At the LAK on r2SCAN geometries level, a Ga atom (bonded to 4 O; 2.37 Å from the defect) at interstitial H (charge +1; as a hydroxyl; nearest metals Ga at 2.4 Å, Ga at 2.6 Å, In at 2.7 Å, In at 2.8 Å and In at 2.8 Å) in InGaZnO4 in the amorphous phase (remark: such values missed their lab check; a learned potential made the glass) shows a NQCC C_Q for Ga-71 of -30.3 MHz.